DFT results

ωB97X-D3(BJ) run on gas-phase reaction of NiCl₂ with HCl giving the oxidative-addition product NiHCl₃ (remark: a species has a lower, rearranged form) finished: reaction entropy at 298 K and 1 bar = -110.3 J/(mol K), zero-point contribution to the reaction enthalpy = 2.0 kJ/mol
ωB97X-D3(BJ) run on the gas-phase reaction MoOF4 + B(OH)(OSiH3)2 → MoO(OB(OSiH3)2)F3 + HF, second reactant: a molecular model of boron's hydroxyl; surface modeled: silica (remark: the new group bends back onto the metal, which a surface may not allow) finished: reaction entropy at 298 K and 1 bar = -31.8 J/(mol K), zero-point contribution to the reaction enthalpy = -8.2 kJ/mol
ωB97X-D3(BJ) run on the gas-phase protolysis NbF5 + CH3OH → Nb(CH3O)F4 + HF finished: reaction entropy at 298 K and 1 bar = -3.9 J/(mol K), zero-point contribution to the reaction enthalpy = -6.2 kJ/mol
ωB97X-D3(BJ) run on the gas-phase reaction MoOCl4 + Si(OH)(OSiH3)3 → MoO(OH)Cl3 + SiCl(OSiH3)3, second reactant: a molecular model of a lone silanol; surface modeled: silica finished: reaction entropy at 298 K and 1 bar = 17.9 J/(mol K), zero-point contribution to the reaction enthalpy = -1.5 kJ/mol
ωB97X-D3(BJ) run on gas-phase reaction Si(CH3)3(N(CH3)2) + SiH3OH → Si(CH3)3(OSiH3) + HN(CH3)2, second reactant: a molecular model of a lone silanol, in its smallest model; surface modeled: silica finished: reaction entropy at 298 K and 1 bar = 11.4 J/(mol K), zero-point contribution to the reaction enthalpy = 4.5 kJ/mol
ωB97X-D3(BJ) run on gas-phase abstraction Ni(acac)2 + Cl → Ni(CH3C(O)CHC(CH2)O)(acac) + HCl, acac: acetylacetonate (remark: a ground state's spin is unsure) finished: reaction entropy at 298 K and 1 bar = 21.4 J/(mol K), zero-point contribution to the reaction enthalpy = -17.0 kJ/mol
ωB97X-D3(BJ) run on abstraction SiH(CH₃)₃(g) + OH(g) → SiH(CH₂)(CH₃)₂(g) + H₂O(g) finished: reaction entropy at 298 K and 1 bar = 23.5 J/(mol K), zero-point contribution to the reaction enthalpy = -2.8 kJ/mol
ωB97X-D3(BJ) run on insertion ScCl₃(g) + SiF₂(g) → Sc(SiClF₂)Cl₂(g) (remark: the bond is only partly broken in the product) finished: reaction entropy at 298 K and 1 bar = -155.1 J/(mol K), zero-point contribution to the reaction enthalpy = 6.0 kJ/mol
ωB97X-D3(BJ) run on gas-phase ligand exchange Ir(acac)(CO)2 + Al(C2H5)3 → Ir(C2H5)(CO)2 + Al(C2H5)2(acac), acac: acetylacetonate finished: reaction entropy at 298 K and 1 bar = -8.2 J/(mol K), zero-point contribution to the reaction enthalpy = -0.4 kJ/mol
ωB97X-D3(BJ) run on the gas-phase reaction MoH2Cp2 + Si(O)(OSiH3)2 → MoH(OSiH(OSiH3)2)Cp2, second reactant: a molecular model of a silanone, which is an Si=O; surface modeled: silica finished: reaction entropy at 298 K and 1 bar = -199.0 J/(mol K), zero-point contribution to the reaction enthalpy = 11.0 kJ/mol
ωB97X-D3(BJ) run on the gas-phase abstraction Ni(EtCp)2 + H → Ni(cyclo[C(CH2CH2)CHCHCHCH])(EtCp) + H2 finished: reaction entropy at 298 K and 1 bar = -5.6 J/(mol K), zero-point contribution to the reaction enthalpy = -5.6 kJ/mol
ωB97X-D3(BJ) run on metathesis reaction MoO₂Br₂ + SiH₂I₂ → MoO₂BrI + SiH₂BrI in the gas phase finished: reaction entropy at 298 K and 1 bar = 11.4 J/(mol K), zero-point contribution to the reaction enthalpy = 0.4 kJ/mol
ωB97X-D3(BJ) run on gas-phase reaction WCl5 + Si(NH2)4 → W(NHSi(NH2)3)Cl4 + HCl, second reactant: a molecular model of an amino group; surface modeled: silicon nitride (remark: the new group bends back onto the metal, which a surface may not allow) finished: reaction entropy at 298 K and 1 bar = -26.0 J/(mol K), zero-point contribution to the reaction enthalpy = -6.2 kJ/mol
ωB97X-D3(BJ) run on gas-phase ligand exchange WH2Cp2 + Zn(C2H5)2 → WH(C2H5)Cp2 + ZnH(C2H5) finished: reaction entropy at 298 K and 1 bar = -21.1 J/(mol K), zero-point contribution to the reaction enthalpy = 0.4 kJ/mol
ωB97X-D3(BJ) run on the gas-phase ligand exchange VCl4 + AlH3 → VHCl3 + AlH2Cl finished: reaction entropy at 298 K and 1 bar = 33.1 J/(mol K), zero-point contribution to the reaction enthalpy = 2.2 kJ/mol
ωB97X-D3(BJ) run on the gas-phase protolysis SiH4 + HI → SiH3I + H2 finished: reaction entropy at 298 K and 1 bar = -10.0 J/(mol K), zero-point contribution to the reaction enthalpy = -3.1 kJ/mol
ωB97X-D3(BJ) run on gas-phase reaction HfCpCl3 + Si(OH)(NH2)3 → Hf(OSi(NH2)3)CpCl2 + HCl, second reactant: a molecular model of a silanol on nitride; surface modeled: silicon nitride finished: reaction entropy at 298 K and 1 bar = -48.6 J/(mol K), zero-point contribution to the reaction enthalpy = -10.0 kJ/mol
ωB97X-D3(BJ) run on metathesis reaction AlCl₃ + Zn(C₂H₅)₂ → Al(C₂H₅)Cl₂ + Zn(C₂H₅)Cl in the gas phase finished: reaction entropy at 298 K and 1 bar = 9.3 J/(mol K), zero-point contribution to the reaction enthalpy = 1.3 kJ/mol
ωB97X-D3(BJ) run on addition OsO₄(g) + SiH₄(g) → OsO₃(SiH₃)(OH)(g) (remark: a species has a lower, rearranged form) finished: reaction entropy at 298 K and 1 bar = -121.2 J/(mol K), zero-point contribution to the reaction enthalpy = 14.7 kJ/mol
ωB97X-D3(BJ) run on the gas-phase abstraction Ir(EtCp)(cod) + OH → Ir(cyclo[C(CHCH3)CHCHCHCH])(cod) + H2O, cod: 1,5-cyclooctadiene finished: reaction entropy at 298 K and 1 bar = 17.2 J/(mol K), zero-point contribution to the reaction enthalpy = -4.3 kJ/mol
ωB97X-D3(BJ) run on abstraction PtF₆(g) + SiH₃(g) → PtF₅(g) + SiH₃F(g) finished: reaction entropy at 298 K and 1 bar = 23.1 J/(mol K), zero-point contribution to the reaction enthalpy = 7.3 kJ/mol
ωB97X-D3(BJ) run on the gas-phase ligand exchange Ir(CH2CHCH2)(CO)3 + SiH2Cl2 → IrCl(CO)3 + SiH2ClCH2CHCH2 finished: reaction entropy at 298 K and 1 bar = 31.1 J/(mol K), zero-point contribution to the reaction enthalpy = -2.6 kJ/mol
ωB97X-D3(BJ) run on gas-phase abstraction MoH2Cp2 + OH → MoHCp2 + H2O finished: reaction entropy at 298 K and 1 bar = 15.6 J/(mol K), zero-point contribution to the reaction enthalpy = 8.0 kJ/mol
ωB97X-D3(BJ) run on the gas-phase reaction Ru(chd)(CO)2 + SiF(OH)(OSiH3)2 → RuH(OSiF(OSiH3)2)(chd)(CO)2, second reactant: a molecular model of a silanol beside a fluoride; surface modeled: silica; chd: 1,3-cyclohexadiene (remark: the path may end in a higher isomer of the product) finished: reaction entropy at 298 K and 1 bar = -222.6 J/(mol K), zero-point contribution to the reaction enthalpy = 1.8 kJ/mol
ωB97X-D3(BJ) run on abstraction HfI₄(g) + SiH₃(g) → HfI₃(g) + SiH₃I(g) finished: reaction entropy at 298 K and 1 bar = 23.4 J/(mol K), zero-point contribution to the reaction enthalpy = 8.9 kJ/mol
ωB97X-D3(BJ) run on the gas-phase protolysis SiH2Cl2 + HCl → SiHCl3 + H2 finished: reaction entropy at 298 K and 1 bar = -29.0 J/(mol K), zero-point contribution to the reaction enthalpy = -8.3 kJ/mol
ωB97X-D3(BJ) run on addition MoOCl₄(g) + H₂(g) → MoH(OH)Cl₄(g) finished: reaction entropy at 298 K and 1 bar = -109.9 J/(mol K), zero-point contribution to the reaction enthalpy = 25.2 kJ/mol
ωB97X-D3(BJ) run on gas-phase protolysis Cu(hfac)(vtms) + HCl → Cu(vtms)Cl + Hhfac, Hhfac: hexafluoroacetylacetone (enol), hfac: hexafluoroacetylacetonate, vtms: vinyltrimethylsilane, SiC5H12 finished: reaction entropy at 298 K and 1 bar = 51.0 J/(mol K), zero-point contribution to the reaction enthalpy = 12.6 kJ/mol
ωB97X-D3(BJ) run on gas-phase reaction Mo(cyclo[CH2CHCHCHCHCHCH])(CO)2 + HOSiH2OSiH2OH → MoH(cyclo[CH2CHCHCHCHCHCH])(OSiH2OSiH2OH)(CO)2, second reactant: a molecular model of a pair of neighbouring silanols; surface modeled: silica (remark: a species has a lower, rearranged form) finished: reaction entropy at 298 K and 1 bar = -201.0 J/(mol K), zero-point contribution to the reaction enthalpy = -0.1 kJ/mol
ωB97X-D3(BJ) run on gas-phase reaction of Mo(CO)₅ with HCl giving the oxidative-addition product MoHCl(CO)₅ finished: reaction entropy at 298 K and 1 bar = -131.3 J/(mol K), zero-point contribution to the reaction enthalpy = 4.5 kJ/mol
ωB97X-D3(BJ) run on the gas-phase silylation Rh(cod)Cp + SiH4 → Rh(SiH3)(cod) + CpH, cod: 1,5-cyclooctadiene finished: reaction entropy at 298 K and 1 bar = 50.4 J/(mol K), zero-point contribution to the reaction enthalpy = 2.5 kJ/mol
ωB97X-D3(BJ) run on metathesis reaction TiF₄ + SiH(CH₃)₃ → TiHF₃ + SiF(CH₃)₃ in the gas phase finished: reaction entropy at 298 K and 1 bar = 13.5 J/(mol K), zero-point contribution to the reaction enthalpy = -4.0 kJ/mol